PBE gives Zr$_2$Ti$_2$Pt$_3$Si$_5$ (C2, No. 5) a density of states within about 0.4 eV of the Fermi level of 0.622 states/eV per atom.

GLLB-SC gives Ga2B3N3P2 (Cm) (at 10 GPa) a hole mass (harmonic mean over directions) of 0.390 m_e.

LDA predicts that In3Ga (Cmmm) (at 4 GPa) has a volume of 22 Å³/atom.

PBEsol predicts that ZnO has a lowest optical phonon at the zone centre (negative if imaginary) of 94.26 cm⁻¹.

PBEsol predicts that NaAgCl2 (P3m1) has a formation energy of -1.1 eV/atom.

PBEsol gives wurtzite CuCl a mean distance to the nearest neighbour of 2.271 Å, a lattice constant a of 3.709 Å, a lattice constant c of 6.180 Å and a mean distance from the Cu site to its 4 nearest neighbours of 2.287 Å. In experiments on it, a = 3.91, c = 6.42 Å (wurtzite, high-temperature phase).

PBEsol gives Si$_3$C (P3m1, No. 156) a volume of 15 Å³/atom.

GFN1-xTB (tight binding) gives ordered Hf$_{0.25}$Ti$_{0.75}$O$_2$ (P2, No. 3) ((001) plane strained biaxially by +1.5%) an energy relative to the unstrained cell of 2.580 meV/atom and a mean in-plane stress, positive in tension of 2.767 GPa.

PBEsol gives Rb$_2$PbCdCl$_6$ (P4/mmm, No. 123) (at 3 gigapascals) a volume of 29 Å³/atom.

MACE-MPA-0 (machine-learned potential) gives Sc$_2$GaAl$_3$N$_6$ (Cm, No. 8) a bulk modulus of 212 GPa.

LDA gives Mn$_2$As (P4/nmm, No. 129) (antiferromagnetic order between adjacent (110) planes) a density of states within about 0.2 eV of the Fermi level of 0.613 states/eV per atom, a spin polarisation near the Fermi level of 35.89 % and a largest spin moment on one atom of 3.371 μB. Experiment gives Mn2As (Cu2Sb (C38) type, P4/nmm) an ordered moment of 3.7 μB (for Mn, 298 K, A site, neutron diffraction).

PBEsol gives TiGeSi2O8 (P3m1) (at 5 GPa) a volume of 19 Å³/atom.

GW (G0W0 from PBE) gives B$_3$PSb$_2$ (P3m1, No. 156) a computed band gap of 0.9 eV.

r²SCAN+rVV10 gives Ge2SbInTe5 (P3m1) (-1.2% biaxial strain in the (0001) plane) a lattice constant a of 4.188 Å, a lattice constant c of 34.69 Å, a density of 6.430 g/cm³, a mean distance to the nearest neighbour of 2.900 Å, a shortest distance from Sb to its first shell of neighbours of 2.964 Å and a longest distance from Sb to its first shell of neighbours of 3.203 Å. When unstrained Ge2SbInTe5 (trigonal, P-3m1) is measured, the density is 6.4356 g/cm³ (X-ray density from lattice parameters).

r2SCAN predicts that Li3TlCr2F12 (P-3) has a largest spin moment on one atom of 2.860 μB.

r²SCAN+rVV10 gives InSb (+1% uniaxial deformation along [111], cell otherwise fixed) a computed band gap of 0.0 eV. Experimentally, unstrained InSb (sphalerite, F-43m) has a band gap of 0.18 eV (at Γ).

LDA gives RuCrN$_2$ (P3m1, No. 156) (remark: doubtful) a mean Fermi velocity of 2.226 10⁵ m/s.

rVV10 predicts that VTe (Cmcm, No. 63) has a computed band gap of 0.0 eV.

AM05 predicts that ordered Hf$_{0.25}$Zr$_{0.75}$N (R-3m, No. 166) (uniaxial [0001] strain of -2.25%) has a computed band gap of 0.0 eV.

PBEsol predicts that SnZnSe$_2$ (R-3m, No. 166) has a formation energy of -0.4 eV/atom.

PET-OMat-S (machine-learned potential) gives ZrWSi2 (Pmmm) (at 9 GPa) a volume of 15 Å³/atom.

GW (G0W0 from PBE) predicts that α-Li$_2$O has a computed smallest direct gap of 7.873 eV.

MACE-MPA-0 (machine-learned potential) predicts that Sc5In2N7 (C2/m) has a bulk modulus of 179 GPa.

LDA predicts that ordered ZnS$_{0.2}$Se$_{0.4}$Te$_{0.4}$ (Imm2, No. 44) has an electron effective mass of 0.10 m_e.